First-principles data

Compound  Space group  System  Theory  Remark  Result
one Ir atom filling a monovacancy 3.0 Å beneath the Mo(100) surface  -  -  r²SCAN+rVV10 on rescaled rev-vdW-DF2 geometries  the same calculation in rev-vdW-DF2 missed its lab check on pure metals  substitution energy (Ir taken from solid Ir, Mo returned to solid Mo) 0.37 eV; segregation energy (from the like site 4.6 Å deep, negative if this site is favored) 0.33 eV
Al4Sb3As  P-43m  Zr on the Al site, an ordered alloy, with the pure elements as reservoirs  r²SCAN+rVV10 with HSE06 band edges  not checked against measurements  formation energy with Fermi level in mid gap 0.84 eV; most stable charge with Fermi level in mid gap 1 e
an N vacancy near the interface of SiO2 on GaN(1-100)  -  1.7 Å into the GaN from interface 1, at a site bonded to 4 Ga  HISS  one site in one model; the defect moves or rebonds away from this site; its rebonding leaves an atom further out short of a bond; the same calculation in HSE06 missed its lab check  transition level above valence band of GaN (+2/+1) 0.49 eV
P42/nmc tetragonal ZrO2:C (1.56% of anion sites) with charge-compensating V_O (1.56% of O sites)  -  stress-free, Zr32CO62 cell  r²SCAN+rVV10  this method missed its lab check  energy relative to the polar Pca21 phase 2.4 meV per formula unit